GGA-PBEsol gives SrGe2S3 (P-3m1, no. 164) an atomic volume of 21.7 Å³ per atom.